DFT results

formula	symmetry	theory	remark	enthalpy of formation [eV/atom]
Ti2InB2	Cmmm, orthorhombic	r²SCAN	-	-0.7
TaRuN2	P321	GGA-PBEsol	-	-0.4
Au2AlBSe4	I-4, tetragonal	AM05	-	-0.1
Au3CoNi2O6	C2/m	r²SCAN	not the ground state	-0.8
Nb4CoIr3	I4/mmm, tetragonal	RPA@r2SCAN	-	-0.4
SrPdAuSi2	I-4m2, tetragonal	vdW-DF2	-	-0.5
RhCo4	R-3m, rhombohedral	HSE	-	-0.2
ZrPbO4	I-4m2	r²SCAN	-	-2.3
MgCd3Te3Se	Pm	PET-MAD-S 1.6 (machine-learned potential)	-	-0.7
BaZn2Ge2	I4/mmm, tetragonal	DFT-LDA	-	-0.4
Na3BiSe4	I-42m, tetragonal	MACE-MPA-0 (machine-learned potential)	-	-0.6
YAgTe2	P-3m1, trigonal	r²SCAN	-	-1.1